Simulation summary

Within HSE06, Ga$_2$SiS (I-42d, no. 122) is found to have a calculated E$_g$ (direct) of 2.26 eV and a calculated band gap including spin-orbit coupling of 2.10 eV.